First-principles data

DFT-PBEsol predicts that Hg4STe3 (P-43m) (-1.5% biaxial strain in the (001) plane) has a cell volume per atom of 31.9 Å^3/atom. MS2 gives the aluminum gold boride AlAuB$_{4}$ (P6/mmm, no. 191) (at 12 GPa) a cell volume per atom of 8.9 Å^3/atom.